Compound  System  Theory  ²⁷Al quadrupolar coupling constant [MHz]  Asymmetry parameter η  Voronoi spin population of the atom [electrons]  s contribution to the site's PAW-sphere spin magnetisation [electrons]  p-orbital spin population in the atom's PAW sphere [electrons]  d-projected spin magnetization within the atom's PAW sphere [electrons]
wurtzite aluminium nitride  complex formed by Mg at the Al position and Mg at the Al position, charge 0, spin 1, about Cs symmetry, nucleus: Al with 4 N at 1.87 to 1.91 Å, 2.93 Å from the atom with the most spin  HSE  5.03  0.33  -0.005  -0.003  -0.006  0.004